gaseous AlH3⁺, doublet, cation of: aluminium trihydride / ωB97X-D3(BJ) / shortest Al–H bond length (central atom to ligand): 1.543 Å / maximum centre-to-ligand Al–H distance: 1.670 Å / minimum bond angle θ(H–Al–H): 64 deg / largest ∠H–Al–H: 148 deg
gaseous AlH3(OMe2)⁺, doublet, cation of: (dimethyl ether)trihydridoaluminium / ωB97X-D3(BJ) / shortest Al–H bond length (central atom to ligand): 1.552 Å / maximum centre-to-ligand Al–H distance: 1.675 Å / distance between Al and O: 1.832 Å / minimum bond angle θ(H–Al–H): 57 deg / largest ∠H–Al–H: 132 deg / minimum bond angle θ(H–Al–O): 106 deg
gaseous AlH3(AsH3)⁺, doublet, cation of: (arsine)trihydridoaluminium / ωB97X-D3(BJ) / shortest Al–H bond length (central atom to ligand): 1.550 Å / maximum centre-to-ligand Al–H distance: 1.666 Å / distance between Al and As: 2.496 Å / minimum bond angle θ(As–Al–H): 103 deg / largest ∠As–Al–H: 118 deg / minimum bond angle θ(H–Al–H): 49 deg